rev-vdW-DF2 run on α-cristobalite SiO2(101) with 4.9 single silanols per nm², band of the O-H stretch of weakly hydrogen-bonded OH bonded to Si (the lower in wavenumber of 2 such; one mode per cell) at the reacting site before the step Ge-O-H* + HfCl4 → Ge-O-HfCl3* + HCl (earlier: GeCl4 binds at O-H and loses Cl as HCl, then H2O replaces the grafted group's Cl with OH, releasing HCl (three times)), 1.6 nm² cell (remark: such values missed their lab check in r2SCAN+rVV10) finished: harmonic wavenumber = 3541 cm-1